| formula | space group | system | method | result | experiment |
|---|---|---|---|---|---|
| PtCo5Fe6 | Pmmm | - | EAM (force field) | softest optical mode frequency at q = 0 (negative if unstable) 95.61 cm⁻¹ | - |
| AlBAs2 | Amm2 | - | PBE+D3(BJ) | DOS within ~0.4 eV of EF 0.107 states/eV per atom | - |
| TiZr2HfO8 | Cm | (010)-plane biaxial strain: +0.75% | r2SCAN | longest Ti bond length in the first coordination shell 2.013 angstrom; perpendicular strain ε⊥ along the (010) normal -0.571 % | - |
| Mo2Zr4CN | P-3m1 | - | PBEsol | DOS within ~0.2 eV of EF 1.083 states/eV per atom | - |
| TiNbC2 | R-3m | +3.6% shear strain between [1-100] and [11-20] | PBE | calculated band gap Eg 0.00 eV | - |
| Pb2ZrTiO6 (PZT 50/50) | P4mm | - | PBEsol | volume 13.4 A^3/atom | - |
| PtVTe4 | P2/m | - | vdW-DF-cx | DOS within ~0.2 eV of EF 0.676 states/eV per atom; spin polarization around the Fermi energy 51.16 %; maximum local spin moment 1.638 μ_B | - |
| cubic BTO | - | - | PET-OMAD-S+D3(BJ) (machine-learned potential) | arithmetic mean of the Voigt and Reuss shear moduli 117.4 GPa; Young's modulus E in the Hill approximation 288.8 GPa; C11 315.9 GPa; C12 109.1 GPa; C44 127.8 GPa | Young's modulus 120 GPa (cubic, ceramic, above Tc), C11 214 GPa (cubic), C12 140 GPa (cubic), C44 108 GPa (cubic, single crystal, paraelectric phase); BaTiO3 (P4mm): shear modulus 37 GPa (298 K) |
| KCoF3 (potassium cobalt fluoride) | P4/mmm | - | PBEsol | lattice parameter a 4.004 angstrom; lattice constant c 4.060 angstrom; calculated density 3.956 g/cm3; average nearest-neighbor distance 2.173 angstrom; shortest center-to-vertex distance in the K coordination polyhedron 2.831 angstrom; longest K bond length in the first coordination shell 2.851 angstrom | KCoF3 (perovskite, Pm-3m): density 3.82 g/cm³ |
| TaPb2ScO6 | Amm2 | (100)-plane biaxial strain: +4.5% | PBE | lattice parameter a 7.943 angstrom; unit-cell parameter b 6.113 angstrom; lattice constant c 6.218 angstrom; calculated density 8.100 g/cm3; average nearest-neighbor distance 2.048 angstrom; shortest center-to-vertex distance in the Sc coordination polyhedron 2.059 angstrom | - |
| 2H-SiC | P63mc | started as wurtzite | HSE06@PBE | calculated band gap Eg 3.20 eV | band gap 3.35 eV (2H, indirect) |
| MgLiRbF4 | P4/mmm | - | LDA | calculated direct gap Eg,dir 5.393 eV | - |